Calculated properties

Crystal & Space group & Theory & Remark & Formation energy per atom [eV per atom] \\
\hline
ordered PbS0.2Te0.8 & R3m & SCAN & doubtful: it includes the strain energy of another functional's geometry & -0.24 \\